First-principles data

When Ti2V3C5 [R-3m] is calculated with r²SCAN, the spread of the superconducting gap over the Fermi surface in r2SCAN, with any correction for spin-orbit coupling is 78 %, the London penetration depth without defects in r2SCAN, with any correction for spin-orbit coupling is 63 nm, the coherence length without defects in r2SCAN, with any correction for spin-orbit coupling is 42 nm, the product of λ and the phonons' mean square energy in r2SCAN, with any correction for spin-orbit coupling is 1229 meV² and the logarithmic mean energy of the phonons that couple in r2SCAN, with any correction for spin-orbit coupling is 32.6 meV. When CsCl-type ruthenium aluminide is calculated with r²SCAN, the mean ε2 of the transitions between bands from 800 to 2500 nm is 2.4, the mean absorption of a small sphere in water from 700 to 1350 nm is 1.9 μm² per μm³ and the mean absorption of a small sphere in water from 400 to 700 nm is 28.2 μm² per μm³. We ran r²SCAN on RhInO3 [No. 148] and found that its static dielectric constant is 12.2. When Zn2MgO3 [No. 186] (temperature: 300, grain: 20) is calculated with r²SCAN, the lattice thermal conductivity in its best direction at 300 K by the Boltzmann equation in r2SCAN is 39.74 W/(m K), the mean lattice thermal conductivity with one isotope of each element at 300 K by the Boltzmann equation in r2SCAN is 37.92 W/(m K), the share of the heat-carrying phonons' scattering that is by four-phonon collisions at 300 K by the Boltzmann equation in r2SCAN is 8.0 %, the free path beyond which half of the heat is carried at 300 K by the Boltzmann equation in r2SCAN is 86.7 nm, the lattice thermal conductivity along a at 300 K by the Boltzmann equation in r2SCAN is 39.74 W/(m K) and the lattice thermal conductivity along b at 300 K by the Boltzmann equation in r2SCAN is 39.74 W/(m K). When Ag3Mg [No. 194] is calculated with r²SCAN, the density is 8.27 g/cm³, the energy above competing phases is -6 meV/atom, the cohesive energy is 2.71 eV/atom and the states at Fermi level is 0.24 per eV per atom. When the (100) facet of AlCs3O3 [No. 14] is calculated with r²SCAN, the surface energy is 0.19 J/m2. We ran r²SCAN on ThGe [No. 63] and found that its formation energy is -0.80 eV/atom. When Y4GaSe3 [I4/mmm] is calculated with r²SCAN, the density is 5.63 g/cm³, the energy above competing phases is 8 meV/atom, the cohesive energy is 5.13 eV/atom and the states at Fermi level is 0.32 per eV per atom. We ran r²SCAN on HgTiO3 [R3c] and found that its bulk modulus is 154 GPa. When HgCd2ZnSb4 [Pc] is calculated with r²SCAN, the lattice thermal conductivity along a at 300 K by the Boltzmann equation in r2SCAN is 0.33 W/(m K), the lattice thermal conductivity along b at 300 K by the Boltzmann equation in r2SCAN is 0.41 W/(m K), the lattice thermal conductivity along c at 300 K by the Boltzmann equation in r2SCAN is 0.39 W/(m K), the free path beyond which half of the heat is carried at 300 K by the Boltzmann equation in r2SCAN is 21.8 nm, the mean lattice thermal conductivity with one isotope of each element at 300 K by the Boltzmann equation in r2SCAN is 0.38 W/(m K) and the share of the heat-carrying phonons' scattering that is by four-phonon collisions at 300 K by the Boltzmann equation in r2SCAN is 28.9 %. We ran r²SCAN on rhombohedral lead zirconate [No. 161] and found that its magnetic moment is 0.00 μB/atom. We ran strained cells' stresses (r2SCAN) on Sc2Y2Te3Se2S2 [No. 10] and found that its longitudinal modulus, as AMSET was given it is 61 GPa. When TaAsO5 [No. 2] is calculated with r²SCAN, the formation energy is -2.11 eV/atom. When yttrium(III) telluride [No. 71] is calculated with r2SCANh, the magnetic moment is 0.00 μB/atom. When Al38MgSiSb40 [No. 111] is calculated with r2SCAN+rVV10, the bulk modulus is 56 GPa. We ran r2SCAN, for one domain at 0 K on HfAl4MgN6 [No. 8] and found that its size of the longitudinal piezoelectric coefficient d along c is 13.1 pC/N. We ran HSE06 on zinc tin nitride [No. 115] and found that its computed least direct gap is 1.10 eV. When Be2Ge3O8 [No. 12] is calculated with r²SCAN, the magnetic moment is 0.00 μB/atom. We ran r2SCAN+rVV10 on TlGeTe2 [P-421m] and found that its density is 6.38 g/cm³, its energy above competing phases is 68 meV/atom and its cohesive energy is 2.99 eV/atom. We ran Boltzmann transport in two models of scattering (r2SCAN's bands fitted to HSE06's, with spin-orbit coupling) on HfTeSe [No. 156] (temperature: 300, bands: hse06, doping: 20) and found that its two-signed Seebeck coefficient at 300 K is 0.0 μV/K. When the (110) facet of NiMg [No. 123] (non-spin-polarized) is calculated with r²SCAN, the surface energy is 1.41 J/m2. When (S12)(CO2) [R-3m] is calculated with HSE06+D3, the computed least direct gap is 3.58 eV. When GaInAu [No. 166] is calculated with r²SCAN, the formation energy is -0.24 eV/atom. We ran r²SCAN on WTa [No. 221] and found that its formation energy is -0.10 eV/atom.